Q: What does r2SCAN meta-GGA give for v(Ti)^0 (site 1 of 2) in Ti2WHfO8 [No. 35] (24-site supercell)?
A: The density of states N(E) averaged over approximately E_F ± 0.4 eV is 0.000 states/eV per atom.

Task: estimate the r2SCAN meta-GGA result for WMo4 [C2/m].
Answer: density of states N(E) averaged over approximately E_F ± 0.4 eV 0.563 states/eV per atom

Task: estimate the r2SCAN meta-GGA result for Ta3Nb2C5 [R-3m].
Answer: density of states N(E) averaged over approximately E_F ± 0.4 eV 0.320 states/eV per atom

Task: estimate the DFT (PBE) result for Ni4Pt6CoFe [No. 139].
Answer: density of states N(E) averaged over approximately E_F ± 0.4 eV 1.216 states/eV per atom, spin polarisation of the electronic states near the Fermi level -36.65 % and highest spin magnetic moment among all atomic sites 3.019 μ_B

Task: estimate the DFT (PBE) result for W6Zr [No. 69].
Answer: density of states N(E) averaged over approximately E_F ± 0.4 eV 0.561 states/eV per atom

Task: estimate the DFT-LDA result for P(S) in a sheet of Nb2CS2 (25% P-doped).
Answer: density of states N(E) averaged over approximately E_F ± 0.4 eV 0.360 states/eV per atom

Q: What does DFT (PBE) give for Zn(Sc) (site 5 of 5) in Sc5InN5Sb [No. 156] (substitution level 1/15)?
A: The density of states N(E) averaged over approximately E_F ± 0.4 eV is 0.165 states/eV per atom.

Q: What does DFT (PBE) give for Tl2Au [No. 140]?
A: The density of states N(E) averaged over approximately E_F ± 0.4 eV is 0.435 states/eV per atom.

Task: estimate the optB88-vdW result for Sn2Zn3Pt3 [No. 25].
Answer: density of states N(E) averaged over approximately E_F ± 0.4 eV 0.341 states/eV per atom

Q: What does DFT-LDA give for GaAl7CaBa [No. 3]?
A: The density of states N(E) averaged over approximately E_F ± 0.4 eV is 0.290 states/eV per atom.

Q: What does PW91 give for Al2Mo4CN [No. 164]?
A: The density of states N(E) averaged over approximately E_F ± 0.4 eV is 0.760 states/eV per atom.

Q: What does DFT (PBEsol) give for W(Hf) in MoHfN2 [No. 156] (substitution level 1/9)?
A: The density of states N(E) averaged over approximately E_F ± 0.4 eV is 0.510 states/eV per atom.

Task: estimate the RPBE result for WHf4C5 [No. 71].
Answer: density of states N(E) averaged over approximately E_F ± 0.4 eV 0.254 states/eV per atom

Q: What does DFT (PBE) give for Au(Cu) (site 1 of 3) in Sn2Cu5Ag [No. 38] (5% Au-doped)?
A: The density of states N(E) averaged over approximately E_F ± 0.4 eV is 0.258 states/eV per atom.

Task: estimate the DFT (PBEsol) result for As(Si) (next to 2 Co and 2 Ni) in Ni2CoSi6 [No. 71] (substitution level 1/24).
Answer: density of states N(E) averaged over approximately E_F ± 0.4 eV 0.200 states/eV per atom

Task: estimate the DFT (PBE) result for Si2CGe [No. 115].
Answer: density of states N(E) averaged over approximately E_F ± 0.4 eV 0.182 states/eV per atom

Q: What does optB88-vdW give for W(Zr) in B33 NiZr [No. 63] (substitution level 1/12)?
A: The density of states N(E) averaged over approximately E_F ± 0.4 eV is 0.887 states/eV per atom.

Q: What does r²SCAN+rVV10 give for VBiS4 [No. 187]?
A: The density of states N(E) averaged over approximately E_F ± 0.4 eV is 0.531 states/eV per atom, the spin polarisation of the electronic states near the Fermi level is 16.26 % and the highest spin magnetic moment among all atomic sites is 1.169 μ_B.

Task: estimate the vdW-DF-cx result for Ta4Zn5 [I4/mmm].
Answer: density of states N(E) averaged over approximately E_F ± 0.4 eV 0.497 states/eV per atom

Q: What does DFT (PBEsol) give for Au(Pd) in Ga2PdLi [No. 225] (substitution level 1/8) (remark: doubtful: the k-mesh, or the interpolation on it, may be too coarse)?
A: The density of states N(E) averaged over approximately E_F ± 0.4 eV is 0.234 states/eV per atom.

Q: What does optB88-vdW give for PtCo2MnFe4 [No. 123]?
A: The density of states N(E) averaged over approximately E_F ± 0.4 eV is 1.067 states/eV per atom, the spin polarisation of the electronic states near the Fermi level is -25.80 % and the highest spin magnetic moment among all atomic sites is 2.687 μ_B.

Task: estimate the r2SCAN meta-GGA result for GaBe3 [No. 187] (remark: doubtful).
Answer: density of states N(E) averaged over approximately E_F ± 0.4 eV 0.228 states/eV per atom

Q: What does DFT-LDA give for ordered GaSb0.75As0.25 [No. 215]?
A: The density of states N(E) averaged over approximately E_F ± 0.4 eV is 0.036 states/eV per atom, the highest phonon frequency at q = 0 for the cell used in the calculation is 238.3 cm-1 and the E_mix (ref. GaSb and GaAs, both F-43m) is 21.78 meV/atom.

Task: estimate the DFT (PBE) result for a neutral Al vacancy (site 1 of 3) in TiTaAl6 [Cmmm] (32-atom cell).
Answer: density of states N(E) averaged over approximately E_F ± 0.4 eV 0.429 states/eV per atom

Task: estimate the r2SCAN meta-GGA result for BaPd2SbBi [Pmm2].
Answer: density of states N(E) averaged over approximately E_F ± 0.4 eV 0.498 states/eV per atom

Task: estimate the r2SCAN meta-GGA result for B(C) (site 2 of 2) in AlV4C3 MAX phase (16.7% B-doped).
Answer: density of states N(E) averaged over approximately E_F ± 0.4 eV 0.389 states/eV per atom

Q: What does GFN1-xTB (tight binding) give for Si(Ge)^0 (site 4 of 5) in ordered Sn0.125Ge0.625Si0.25 [No. 160] (32-site supercell)?
A: The density of states N(E) averaged over approximately E_F ± 0.4 eV is 0.102 states/eV per atom.

Q: What does DFT (PBEsol) give for χ-Co3W?
A: The density of states N(E) averaged over approximately E_F ± 0.4 eV is 0.818 states/eV per atom, the spin polarisation of the electronic states near the Fermi level is -5.20 % and the highest spin magnetic moment among all atomic sites is 0.323 μ_B.

Task: estimate the vdW-DF-C09 result for PbMg2BaSb [No. 25].
Answer: density of states N(E) averaged over approximately E_F ± 0.4 eV 0.204 states/eV per atom

Q: What does optB88-vdW give for Re2Nb2TaSc [No. 44]?
A: The density of states N(E) averaged over approximately E_F ± 0.4 eV is 0.563 states/eV per atom.

Task: estimate the r²SCAN+SOC result for a neutral Ti vacancy in TiTaSi4 [F222] (36-atom cell).
Answer: density of states N(E) averaged over approximately E_F ± 0.4 eV 0.280 states/eV per atom

Task: estimate the vdW-DF-cx result for Rh(Ir) in IrTiO4 [No. 65] (substitution level 1/4).
Answer: density of states N(E) averaged over approximately E_F ± 0.4 eV 0.357 states/eV per atom